trigonal calcium metatantalate (CaTa2O6) (P-31m, No. 162) by DFT (PBEsol) => hole mass (harmonic mean over directions) 2.022 m_e, shear modulus (Hill average) 52.65 GPa, Young's modulus (Hill average) 136.5 GPa, elastic constant C11 269.8 GPa, elastic constant C12 136.6 GPa